Computed values

[PBE] Ga3As2Sb in I-4m2, (100) surface, 4.2 Å film: electron affinity (EA) = 3.9 eV